Al on Si's site near the interface of nitrided SiO2 on the polar faces of 4H-SiC, 5.8 Å into the 4H-SiC from interface 1, the Si face, (0001), of 4H-SiC against nitrided SiO2 by r2SCAN (remark: one site in one model; shallow levels aren't counted) => thermodynamically stable charge state with E_F at the 4H-SiC valence band maximum 0.00 e, lowest-formation-energy charge state at the 4H-SiC conduction band minimum -1 e